Calculated properties

Compound; Symmetry; Theory; Remark; Elastic constant C11 [GPa]; Elastic constant C12 [GPa]; Elastic constant C13 [GPa]; Elastic constant C33 [GPa]; Elastic constant C44 [GPa]
Zn3In2Te6; P3m1, No. 156; PBE+D3(BJ); doubtful; 44.86; 49.51; 26.48; 71.39; 9.17